Computed values

[MS-PBEl] TaSiTe (space group #129), free-standing 2D crystal, 3-layer stack: electronic DOS in a window of about ±0.2 eV centered on the Fermi energy = 0.420 states/eV per atom
[HSE03] Zr4TiN5 (110) surface (space group #87), slab thickness = 10.0 Å: electronic DOS in a window of about ±0.2 eV centered on the Fermi energy = 0.333 states/eV per atom
[HSE06 hybrid DFT] BaIr2In5 (100) surface (space group #71), slab thickness = 10.9 Å: electronic DOS in a window of about ±0.2 eV centered on the Fermi energy = 0.442 states/eV per atom
[r2SCAN meta-GGA] Zr5Ru4Cu (space group P4/mmm), (110) surface, 6.8 Å film: electronic DOS in a window of about ±0.2 eV centered on the Fermi energy = 0.758 states/eV per atom
[HISS] Ba3MgAg2 (space group P4/mmm), (110) surface, 5.7 Å film: electronic DOS in a window of about ±0.2 eV centered on the Fermi energy = 0.822 states/eV per atom
[r2SCAN meta-GGA] Rh2NiAl3 (101) surface (space group #123), slab thickness = 11.2 Å: electronic DOS in a window of about ±0.2 eV centered on the Fermi energy = 0.509 states/eV per atom
[DFT-LDA] WMoGe2 (space group P-6m2): electronic DOS in a window of about ±0.2 eV centered on the Fermi energy = 0.342 states/eV per atom, ⟨vF⟩ = 4.387 10⁵ m/s
[HSEsol] IrRhZnSi (space group #216): electronic DOS in a window of about ±0.2 eV centered on the Fermi energy = 0.291 states/eV per atom, ⟨vF⟩ = 5.305 10⁵ m/s